Crystal	Space group	System	Method	Remark	Result
cubic cobalt aluminide (CoAl)	#221	1/2[11̄1](110) slip	RPBE on r²SCAN geometries	not checked against measurements	unstable stacking fault energy γ_usf with relaxation only normal to the slip plane 1276 mJ/m²; generalized stacking fault energy (GSFE) at the end of the slip path, relaxed only normal to the fault plane 1204 mJ/m²
aqueous equilibrium [Zr(OH)4(H2O)2] + HSO3⁻ + H⁺ ⇌ [Zr(SO3)(OH)2(H2O)4]	-	ligand, in any protonation state: sulfite	ωB97M-V/SMD//B3LYP-D4 with 12 explicit outer waters plus a DLPNO-CCSD(T) correction found without them	not checked against measurements, and ωB97M-V/SMD's mean absolute error on binding constants is 1.8 log units	log K at 25 °C 12.7
indium- and tantalum-codoped Hf₀.₅Zr₀.₅O₂, space group Pbcn (No. 60), cation-site fractions 6.25% In and 6.25% Ta	-	stress-free, Hf₁₄Zr₁₄In₂Ta₂O₆₄ SQS supercell, one configuration	r2SCAN	not checked against measurements	E − E_Pca2_1 25.1 meV per formula unit
cerium-doped HfO₂ in the polar Pca2_1 phase, Ce on 37.5% of cation sites	-	stress-free, Hf₂₀Ce₁₂O₆₄ SQS supercell, one configuration	r²SCAN+rVV10	the polar phase is strongly distorted	mass per unit volume 9.007 g/cm^3; effective phonon frequency of the polar modes 225 cm-1
aqueous-phase ligand exchange [Fe(CH₃N₅)(OH)(H₂O)₄]²⁺ + CH₂N₅⁻ → [Fe(CH₃N₅)₂(OH)₂(H₂O)₂]⁺ + H₂O	-	ligand, in any protonation state: 5-aminotetrazolate	ωB97M-V/C-PCM//B3LYP-D4 with no outer waters	the same calculation in ωB97M-V/SMD missed its lab check	log10 of the complex formation constant at 25 °C 13.2
amorphous phase of In-Ga-Zn-O with 3:2:1 cation stoichiometry	-	O atom (bonded to 4 In; 3.69 Å from the defect) at an O vacancy (charge 0; the missing O was bonded to 2 In and 2 Ga; nearest metals In at 2.1 Å, In at 2.1 Å, Ga at 2.1 Å, Ga at 2.4 Å and In at 3.5 Å)	r2SCAN	such values missed their lab check; a learned potential made the glass	¹⁷O C_Q 2.68 MHz; η_Q 0.59
amorphous InGaZnO₄ with a low mass density of 4.75 g cm⁻³	-	Zn atom (neighbours O at 1.89, 1.93, 2.03 and 2.04 Å; nearest metal In at 2.90 Å; 4.15 Å from the defect) at interstitial H (charge 0; as H on metal; nearest metals In at 2.3 Å, In at 2.5 Å, In at 2.6 Å, Ga at 2.7 Å and In at 2.8 Å)	LAK on r²SCAN geometries	a learned potential made the glass; the structure isn't a minimum in HSE06; this form is never the stable one in HSE06	site-projected s spin magnetisation (PAW sphere) 0.004 electrons; α minus β p-electron population in the atom's PAW sphere 0.007 electrons; d-projected spin population within the atomic PAW sphere 0.004 electrons
dissociation of MgFCl into MgCl and F in the gas phase	-	-	r²SCAN-D4//ωB97X-D3(BJ)	not checked against measurements	dissociation energy at 0 K 5.86 eV
gas-phase proton-transfer reaction TiI₄ + HCOOH → Ti(HCOO)I₃ + HI	-	-	CCSD(T)//ωB97X-D3(BJ)	the same calculation in ωB97M-V missed its lab check on activation energies; its basis overbinds saddles with such heavy atoms, so the barrier is probably too low	activation enthalpy at 298 K relative to the separated reactants on the singlet surface 33.4 kJ mol⁻¹
the reaction CH2CHCHCH* → CHCHCHCH* + H* on Si-terminated tetragonal MoSi2(112)	-	-	r²SCAN+rVV10//rev-vdW-DF2	not checked against measurements	ΔE_rxn (species adsorbed separately) 0.29 eV
H-covered Si(001)-2×1	-	neutral S atom on Si's site, 2.36 nm² cell	rev-vdW-DF2//r²SCAN+rVV10	r2SCAN+rVV10 missed its lab check; includes a rearrangement of the surface	E(top layer) − E(layer 9) -0.47 eV; third-layer segregation energy under a dimer row, referenced to the ninth layer, negative if favourable -0.34 eV
neutral As atom interacting with a neutral Te atom in vacuum	-	lowest state found, referenced to the free atoms	scalar-relativistic LDA	not checked against measurements	two-body interaction energy at 0.3 Å separation 10182.6 eV; two-body interaction energy at 0.35 Å separation 6894.0 eV; two-body interaction energy at 0.45 Å separation 3416.5 eV; two-body interaction energy at 0.5 Å separation 2463.5 eV; two-body interaction energy at 0.6 Å separation 1386.8 eV; two-body interaction energy at 0.7 Å separation 831.0 eV